| crystal | symmetry | functional | remark | result | measured |
|---|---|---|---|---|---|
| Sr8ScAl3Ru4O24 | Pm-3m | r2SCAN+U | - | density ρ 5.70 g cm⁻³; energy relative to competing phases 15 meV atom⁻¹ | - |
| SnMoSe5 | P1 | r2SCAN+rVV10 | - | calculated E_gap 0.1 eV | - |
| trigonal RhO₂ | P3̄m1, no. 164 | r2SCAN+rVV10 | the magnetic order is undecided | maximum local magnetic moment 0.21 μB; magnetization 0.00 T; spin polarization ratio at the Fermi energy (absolute value) 0.00 %; energetic preference for ferromagnetism over the lowest-lying alternative ordering -3.7 meV per magnetic atom | - |
| UNb3 | P21/m | DFT-r2SCAN | - | average volume per atom 19 Å³ per atom | - |
| Sr3LaMo3O12 | P-1 | r2SCAN+U | - | maximum local magnetic moment 1.55 μB; magnetization 0.00 T; energetic preference for ferromagnetism over the lowest-lying alternative ordering -27 meV per magnetic atom | - |
| monoclinic RuRhInSb₄ | P2₁/c, no. 14 | r2SCAN+rVV10 | - | density ρ 8.54 g cm⁻³; energy relative to competing phases 89 meV atom⁻¹; cohesive energy 4.04 eV atom⁻¹; density of states at the Fermi level 0.32 per eV per atom | - |
| monoclinic SrCu₃F₄ | P2/c, no. 13 | the learned potential PET-MAD, at its own relaxed structure and not DFT's | - | V0 (MLIP-relaxed structure) 13.85 Å³ per atom; MLIP formation energy (MLIP-relaxed structures) -2.081 eV atom⁻¹; formation energy with respect to competing phases, with relaxations and energies from the same ML interatomic potential 158 meV atom⁻¹ | - |
| rhombohedral GeSe | R3̄m, no. 166 | r2SCAN+rVV10 | - | density ρ 5.30 g cm⁻³; energy relative to competing phases -15 meV atom⁻¹; cohesive energy 3.62 eV atom⁻¹ | GeSe (Pnma): cohesive energy 642 kJ/mol (heats of formation); GeSe (orthorhombic, Pnma): density 5.6 g/cm³ (298 K) |
| tetragonal FeGa₂Sn | P4/mmm, no. 123 | DFT-r2SCAN | - | formation energy from the elements 0.0 eV atom⁻¹ | - |
| monoclinic FeGa₂S₅ | P2/c, no. 13 | r2SCAN+rVV10 | the magnetic order is undecided | magnetic moment per atom 0.0 μ_B/atom | - |
| orthorhombic GaPO₄ | Cmmm, no. 65 | DFT-r2SCAN | - | formation energy from the elements -2.0 eV atom⁻¹ | GaPO4 (trigonal, P3121): formation enthalpy -1413 kJ/mol |
| rock-salt CrTe | - | DFT-r2SCAN | - | density ρ 6.33 g cm⁻³; energy relative to competing phases 46 meV atom⁻¹; cohesive energy 3.24 eV atom⁻¹; density of states at the Fermi level 0.37 per eV per atom | - |
| tetragonal RhNbO₄ | P4̄2₁m, no. 113 | HSEsol | - | formation energy from the elements -2.1 eV atom⁻¹ | - |
| orthorhombic Cu₂HfRuS₅ | Pnma, no. 62 | r2SCAN+rVV10 | - | average volume per atom 18 Å³ per atom | - |
| NiB | Cmcm | DFT-r2SCAN | - | bulk elastic modulus 278 GPa | - |
| triclinic Ca₃ZrO₅ | P1̄, no. 2 | DFT-r2SCAN | - | average volume per atom 14 Å³ per atom | - |